Calculated properties

Task: estimate the r2SCAN result for a (0 1 0)-oriented surface of BaYCuSe3 [Cmcm].
Answer: γ_surf 0.59 J m⁻²

Q: What does PBEsol give for a (2 0 3)-oriented surface of Y4Pd3Al16 [P4/mmm]?
A: The γ_surf is 1.42 J m⁻².

Task: estimate the r2SCAN+rVV10 result for the (211) surface of MgSnP2 [I-42d].
Answer: γ_surf 0.99 J m⁻²

Task: estimate the r2SCAN result for the (10-1) surface of Na4SiO4 [P-1].
Answer: γ_surf 0.61 J m⁻²

Task: estimate the r2SCAN+rVV10 result for a (2 2 1)-oriented surface of Mg5In3 [Cmmm].
Answer: γ_surf 0.66 J m⁻²

Task: estimate the r2SCAN result for the (010) surface of SrMg5Al2 [Immm].
Answer: γ_surf 0.73 J m⁻²

Q: What does r2SCAN give for a (1 1 1)-oriented surface of FeCo2B [Pnma]?
A: The γ_surf is 2.69 J m⁻².

Q: What does r2SCAN give for a (1 1 1)-oriented surface of LaMg4Ag2 [P4_2/mnm]?
A: The γ_surf is 0.99 J m⁻².

Task: estimate the r2SCAN result for a (1 1 2)-oriented surface of Li8SrAl4 [I4/mmm].
Answer: γ_surf 0.74 J m⁻²

Task: estimate the r2SCAN result for the (013) surface of La2CoSn4 [Amm2].
Answer: γ_surf 0.85 J m⁻²

Task: estimate the r2SCAN+rVV10 result for a (1 0 1)-oriented surface of Ga2TeS2 [I4_1md] (remark: may be polar).
Answer: γ_surf 0.67 J m⁻²

Q: What does r2SCAN give for a (1 1 1)-oriented surface of Li2CuSn [F-43m]?
A: The γ_surf is 0.66 J m⁻².